Calculated properties

r2SCAN+rVV10 gives TiO2:La,H (rutile, 2 La_Ti + 2 H_i in 8 f.u.) (lowest-energy config. found, stress = 0, SG P-1) (remark: not checked against measurements; the rutile cell is probably only metastable; the rutile cell is partly reconstructed) an average Ti bond length of 1.928 Å, a shortest Ti bond length of 1.824 Å, a CN_eff(Ti) of 5.3, a largest titanium shift from the ideal position of 0.76 Å, an average La bond length of 2.372 Å and a shortest La bond length of 2.318 Å. r2SCAN+rVV10 predicts that anatase TiO2:Pb (1 Pb replacing Ti, 1 O vacancy, 12-formula-unit cell) (lowest-energy configuration found, zero stress, space group P1) (remark: not checked against measurements; the anatase cell is partly reconstructed) has an average Ti bond length of 1.923 Å, a CN_eff(Ti) of 5.4, an average Pb bond length of 2.317 Å and a CN_eff(Pb) of 3.8. r2SCAN+rVV10 predicts that rutile-type TiO2 with 1 Ge substituted for Ti per 8 formula units (pseudomorphic (110) layer on MoO2, Cm symmetry) (remark: not checked against measurements; for one orientation of the dopants) has an average Ti bond length of 1.919 Å, a shortest Ti bond length of 1.811 Å, a CN_eff(Ti) of 5.5, a largest titanium shift from the ideal position of 0.28 Å, an average Ge bond length of 1.855 Å and a shortest Ge bond length of 1.845 Å. r2SCAN+rVV10 predicts that an anatase cell of 16 TiO2 units with calcium replacing 1 of the titanium atoms and 2 H in the interstices (lowest-energy configuration found, zero stress, space group C2) (remark: not checked against measurements) has an average Ti bond length of 1.941 Å, a CN_eff(Ti) of 5.7, an average Ca bond length of 2.239 Å, a CN_eff(Ca) of 6, an average H bond length of 0.970 Å and a CN_eff(H) of 1. r2SCAN+rVV10 predicts that α-PbO2-phase TiO2 with 1 Al on the Ti sublattice and 1 F on the O sublattice per 8-f.u. supercell (lowest-energy configuration found, zero stress, space group P1) (remark: not checked against measurements; the α-PbO2-type cell's phonons weren't tested) has an average Ti bond length of 1.932 Å, a CN_eff(Ti) of 5.4, an average Al bond length of 1.893 Å and a CN_eff(Al) of 6. r2SCAN+rVV10 predicts that anatase TiO2:Lu (2 Lu replacing Ti, 1 O vacancy, 8-formula-unit cell) (lowest-energy configuration found, zero stress, space group P1) (remark: not checked against measurements; the anatase cell is probably only metastable; the anatase cell is partly reconstructed) has an average Ti bond length of 1.899 Å, a CN_eff(Ti) of 4.9, an average Lu bond length of 2.199 Å and a CN_eff(Lu) of 6.4. r2SCAN+rVV10 predicts that rutile TiO2 (epitaxial (001) film with 50% of the strain needed to match WO2, I-4 symmetry) (remark: not checked against measurements) has an average Ti bond length of 1.952 Å, a shortest Ti bond length of 1.865 Å, a CN_eff(Ti) of 5.5, a largest titanium shift from the ideal position of 0.16 Å and a largest oxygen shift from the ideal position of 0.02 Å. r2SCAN+rVV10 gives rutile-type TiO2 with 1 Hf substituted for Ti per 8 formula units ((101)-oriented film, in-plane lattice parameters fixed to those of MoO2, space group P1) (remark: not checked against measurements; for one orientation of the dopants) an average Ti bond length of 1.953 Å, a shortest Ti bond length of 1.856 Å, a CN_eff(Ti) of 5.4, a largest titanium shift from the ideal position of 0.23 Å, an average Hf bond length of 2.079 Å and a shortest Hf bond length of 2.052 Å. r2SCAN+rVV10 gives an anatase cell of 16 TiO2 units with aluminum replacing 1 of the titanium atoms and 1 H in the interstices (lowest-energy configuration found, zero stress, space group P1) (remark: not checked against measurements) an average Ti bond length of 1.943 Å, a shortest Ti bond length of 1.813 Å, a CN_eff(Ti) of 5.9, a largest titanium shift from the ideal position of 0.16 Å, an average Al bond length of 1.899 Å and a shortest Al bond length of 1.848 Å. r2SCAN+rVV10 gives a superlattice built from repeated rutile TiO2/SnO2 (100) bilayers (periodic 5/1 stack of cation planes, vanishing stress tensor, sp. gr. P2/m) (remark: not checked against measurements; the rutile cell can't hold a distortion that may lower it) an average Ti bond length of 1.960 Å, a shortest Ti bond length of 1.950 Å, a CN_eff(Ti) of 6, a largest titanium shift from the ideal position of 0.09 Å, an average Sn bond length of 2.037 Å and a shortest Sn bond length of 2.021 Å. r2SCAN+rVV10 predicts that an anatase cell of 8 TiO2 units with gallium replacing 2 of the titanium atoms and 2 H in the interstices (lowest-energy configuration found, zero stress, space group P21) (remark: not checked against measurements) has an average Ti bond length of 1.940 Å, a CN_eff(Ti) of 5.8, an average Ga bond length of 1.974 Å, a CN_eff(Ga) of 5.9, an average H bond length of 0.996 Å and a CN_eff(H) of 1. r2SCAN+rVV10 predicts that anatase TiO2 with 1 Be for Ti and 2 interstitial H in 16 formula units (lowest arrangement found, stress-free, space group P1) (remark: not checked against measurements) has an average Ti bond length of 1.944 Å, a shortest Ti bond length of 1.795 Å, a CN_eff(Ti) of 5.9, a largest titanium shift from the ideal position of 0.14 Å, an average Be bond length of 1.545 Å and a shortest Be bond length of 1.515 Å. r2SCAN+rVV10 gives rutile TiO2 with 2 Al for Ti and 2 Cl for O in 8 formula units (lowest arrangement found, stress-free, space group Cm) (remark: not checked against measurements) an average Ti bond length of 1.917 Å, a shortest Ti bond length of 1.750 Å, a CN_eff(Ti) of 4.9, a largest titanium shift from the ideal position of 0.52 Å, an average Al bond length of 1.901 Å and a shortest Al bond length of 1.812 Å. r2SCAN+rVV10 predicts that Ti-site co-substituted BaTiO3 perovskite (1 Mg + 2 Ta, 8-f.u. cell) (lowest-energy configuration found, relaxed to zero stress, space group Cm) (remark: not checked against measurements) has an average Ti bond length of 1.950 Å, a shortest Ti bond length of 1.826 Å, a CN_eff(Ti) of 5.1, a largest titanium shift from the ideal position of 0.20 Å and a largest oxygen shift from the ideal position of 0.14 Å. r2SCAN+rVV10 gives anatase-phase TiO2 (unstressed I41/amd structure) (remark: not checked against measurements) an average Ti bond length of 1.945 Å and a CN_eff(Ti) of 6. r2SCAN+rVV10 predicts that (Gd + Ta)-doped rutile TiO2 (8-f.u. cell, Ti sites substituted with 1 Gd and 1 Ta) (lowest-energy configuration found, zero stress, space group P1) (remark: not checked against measurements) has an average Ti bond length of 1.939 Å, a shortest Ti bond length of 1.813 Å, a CN_eff(Ti) of 5.4, a largest titanium shift from the ideal position of 0.29 Å, an average Gd bond length of 2.219 Å and a shortest Gd bond length of 2.185 Å. r2SCAN+rVV10 gives yttrium- and tantalum-doped TiO2 anatase (1 Y and 1 Ta in place of titanium in 8 formula units) (lowest-energy configuration found, zero stress, space group P1) (remark: not checked against measurements) an average Ti bond length of 1.939 Å, a shortest Ti bond length of 1.791 Å, a CN_eff(Ti) of 5.7, a largest titanium shift from the ideal position of 0.29 Å, an average Y bond length of 2.214 Å and a shortest Y bond length of 2.137 Å. r2SCAN+rVV10 gives (In, F) co-doped rutile TiO2 with 1 In replacing Ti and 1 F replacing O in 8 formula units (lowest-energy configuration found, relaxed to zero stress, space group Cm) (remark: not checked against measurements) an average Ti bond length of 1.943 Å, a shortest Ti bond length of 1.795 Å, a CN_eff(Ti) of 5.7, a largest titanium shift from the ideal position of 0.20 Å, an average In bond length of 2.124 Å and a shortest In bond length of 2.086 Å. r2SCAN+rVV10 predicts that aluminum- and antimony-doped TiO2 anatase (2 Al and 2 Sb in place of titanium in 8 formula units) (lowest-energy config. found, stress = 0, SG C2/m) (remark: not checked against measurements) has an average Ti bond length of 1.947 Å, a CN_eff(Ti) of 5.9, an average Al bond length of 1.903 Å, a CN_eff(Al) of 5.9, an average Sb bond length of 1.972 Å and a CN_eff(Sb) of 6. r2SCAN+rVV10 gives rutile TiO2 ((110) film strained 50% of the way to the lattice of IrO2, space group Cmm2) (remark: not checked against measurements) an average Ti bond length of 1.955 Å, a shortest Ti bond length of 1.893 Å, a CN_eff(Ti) of 5.7, a largest titanium shift from the ideal position of 0.11 Å and a largest oxygen shift from the ideal position of 0.01 Å. r2SCAN+rVV10 predicts that anatase TiO2 with 2 In for Ti and 1 O vacancy in 24 formula units (lowest arrangement found, stress-free, space group Pmm2) (remark: not checked against measurements) has an average Ti bond length of 1.938 Å, a shortest Ti bond length of 1.745 Å, a CN_eff(Ti) of 5.8, a largest titanium shift from the ideal position of 0.25 Å, an average In bond length of 2.122 Å and a shortest In bond length of 2.045 Å. r2SCAN+rVV10 gives anatase TiO2:Hf (1 Hf_Ti per 16 f.u.) (unstressed P-4m2 structure) (remark: not checked against measurements) an average Ti bond length of 1.947 Å, a shortest Ti bond length of 1.887 Å, a CN_eff(Ti) of 6, a largest titanium shift from the ideal position of 0.07 Å, an average Hf bond length of 2.040 Å and a shortest Hf bond length of 2.018 Å. r2SCAN+rVV10 predicts that a superlattice built from repeated rutile TiO2/SnO2 (100) bilayers (3 cation planes alternating with 1, P2 cell under zero external stress) (remark: not checked against measurements) has an average Ti bond length of 1.961 Å, a shortest Ti bond length of 1.919 Å, a CN_eff(Ti) of 6, a largest titanium shift from the ideal position of 0.08 Å, an average Sn bond length of 2.040 Å and a shortest Sn bond length of 2.025 Å. r2SCAN+rVV10 gives gallium- and phosphorus-doped TiO2 anatase (1 Ga and 1 P in place of titanium in 16 formula units) (lowest-energy configuration found, zero stress, space group P1) (remark: not checked against measurements) an average Ti bond length of 1.938 Å, a shortest Ti bond length of 1.746 Å, a CN_eff(Ti) of 5.8, a largest titanium shift from the ideal position of 0.18 Å, an average Ga bond length of 1.933 Å and a shortest Ga bond length of 1.853 Å.